{"formula": "BaAgBiS3", "sg": "P21/m", "xc": "rev-vdW-DF2", "remark": "doubtful", "direction-averaged hole mass mh (harmonic mean) [m_0]": 1.462}
{"formula": "La2IrRhP2O2", "sg": "P-4m2", "case": "In substituting for Rh, 1 in 4", "xc": "DFT (r2SCAN)", "length of lattice vector a [Å]": 4.088, "mean dopant-site bond length (CN = 4) [Å]": 2.531, "lattice volume change on a per-atom basis [%]": 2.356}